{"compound": "RhPt2Sb(001) surface", "space_group": "P4/mmm", "system": "terminated by 2 Pt over RhSb", "method": "r²SCAN", "E_vac − E_F [eV]": 5.3}
{"compound": "Pd5Ca(10-11) surface", "space_group": "P6/mmm", "system": "terminated by half a layer of Pd over CaPd2", "method": "r²SCAN", "E_vac − E_F [eV]": 4.3}
{"compound": "AuAgTa(101) surface", "space_group": "P4/nmm", "system": "terminated by half a layer of Au over TaAg", "method": "r²SCAN", "E_vac − E_F [eV]": 4.3}
{"compound": "α-manganese monoarsenide(0001) surface", "system": "terminated by half a layer of Mn over As", "method": "r²SCAN", "E_vac − E_F [eV]": 3.6}
{"compound": "A15 niobium-three-tin(110) surface", "space_group": "Pm-3n", "system": "terminated by Nb over Nb and Nb", "method": "r²SCAN", "E_vac − E_F [eV]": 3.6}
{"compound": "Sc7C5(101) surface", "space_group": "C2/m", "system": "terminated by Sc over Sc and Sc", "method": "r²SCAN", "E_vac − E_F [eV]": 3.3}
{"compound": "NiAs-type nickel bismuthide(0001) surface", "space_group": "P6_3/mmc", "system": "terminated by Ni over Bi", "method": "r²SCAN", "E_vac − E_F [eV]": 4.3}
{"compound": "Rh5Ti3(201) surface", "space_group": "Pbam", "system": "terminated by TiRh over Rh", "method": "r²SCAN", "E_vac − E_F [eV]": 4.6}
{"compound": "CaIrSi3", "space_group": "I4mm", "system": "(101) surface, ending in Ca over Si", "method": "r²SCAN", "E_vac − E_F [eV]": 2.5}
{"compound": "Au2Ho(110) surface", "space_group": "I4/mmm", "system": "terminated by Au2Ho over Au2Ho", "method": "r²SCAN", "E_vac − E_F [eV]": 3.9}
{"compound": "AlZnIr2Ni2Ti2(112) surface", "space_group": "P-4m2", "system": "terminated by AlZnIr2Ni2Ti2 over AlZnIr2Ni2Ti2", "method": "r²SCAN", "E_vac − E_F [eV]": 4.6}
{"compound": "Tc7U4Ge6(110) surface", "space_group": "Im-3m", "system": "terminated by half a layer of Tc over 2 Ge", "method": "r²SCAN", "E_vac − E_F [eV]": 4.3}